Formula, Symmetry, Case, Theory, Remark, Energy of substitution [eV]
Mg2Sn2GeO8, C2/m, "Sb substituting for Sn, 1 in 4", PBEsol, doubtful: two programs disagree under PBEsol, 1.79
tetragonal Sc2RuBi, P4/mmm, "zirconium incorporated on the scandium sublattice, 1-in-16 replacement", HSE06, doubtful: it includes the strain energy of another functional's geometry, 0.49
Cr23C6-type Co23B6, -, "antimony incorporated on the cobalt sublattice (next to 3 B), 1-in-23 replacement", r2SCAN, -, 2.63
hexagonal MnFe, P-6m2, "molybdenum incorporated on the iron sublattice, 1-in-18 replacement", PBEsol, -, 0.91
monoclinic Nb2W2S5Te3, Pm, "vanadium incorporated on the niobium sublattice (4-fold site), 1-in-4 replacement", HSE06+D3(BJ), doubtful: it includes the strain energy of another functional's geometry, 0.00
CaLa3Se4, Cmmm, "P substituting for Se (next to 2 Ca and 4 La), 1 in 16", PBEsol, -, 0.69
trigonal Rh3Ge2, P-3m1, "silicon incorporated on the germanium sublattice, 1-in-12 replacement", PET-OMAD-S (machine-learned potential), -, -0.81
hexagonal Y6NiSn2, P-62m, "germanium incorporated on the tin sublattice, 1-in-6 replacement", LDA, doubtful: it includes the strain energy of another functional's geometry, 0.03
trigonal Cd3Zn3Se2Te4, P3m1, "indium incorporated on the zinc sublattice (site 2 of 3), 1-in-9 replacement", PBEsol, "doubtful: the k-mesh, or the interpolation on it, may be too coarse", 0.82
monoclinic Ca3Al2P4, C2/c, "germanium incorporated on the phosphorus sublattice (6-fold site), 1-in-16 replacement", r2SCAN, -, 2.56
montroydite (mercury(II) oxide), -, "arsenic incorporated on the mercury sublattice, 1-in-16 replacement", r²SCAN+rVV10, doubtful, -0.32
trigonal Ag5Pb2O6, P-31m, "nitrogen incorporated on the oxygen sublattice, 1-in-12 replacement", MACE-MPA-0 (machine-learned potential), -, 3.30
Y5Ag2In, I4/mcm, "Mg substituting for In, 1 in 4", PET-OMAD-S (machine-learned potential), -, 1.33
wurtz-stannite Cu2CdSiS4, -, "chlorine incorporated on the sulfur sublattice (site 1 of 3), 1-in-16 replacement", r²SCAN+D3(BJ), -, 1.98
chalcopyrite zinc germanium arsenide, -, "indium incorporated on the germanium sublattice, 1-in-10 replacement", rev-vdW-DF2, doubtful: it includes the strain energy of another functional's geometry, 0.09
wurtzite-kesterite copper zinc silicon sulfide, -, "gallium incorporated on the silicon sublattice, 1-in-4 replacement", r2SCAN, -, 0.24